First-principles data

crystal; symmetry; functional; result
HfWAg; P4/nmm, #129; r²SCAN; electronic DOS in a window of about ±0.2 eV centered on the Fermi energy 0.428 states/eV per atom
CaInCl6; Fm-3m, #225; r²SCAN; cell volume per atom 36 Å3/atom